## La3Rh2In3 [P31m], Cd substituting for In, 1 in 9
BEEF-vdW results
near-Fermi-level density of states (DOS, window half-width ≈ 0.4 eV): 0.757 states/eV per atom